GGA-PBEsol gives RuCoSi4 (#123) (at 4 GPa) a near-Fermi-level density of states (DOS, window half-width ≈ 0.2 eV) of 0.412 states/eV per atom.